α-alumina, Ni_i center, charge +1, spin 1/2, about Ci symmetry, nucleus: Ni with 6 O at 2.01 to 2.13 Å and 2 Al at 2.18 Å, part of the defect and with the most spin by DFT-HSE06 (remark: transition-metal guests' couplings missed their lab check; much of the isotropic part may be the PAW potential's error; the orbital term is left out, and may be large) => A_iso(⁶¹Ni) 81.0 MHz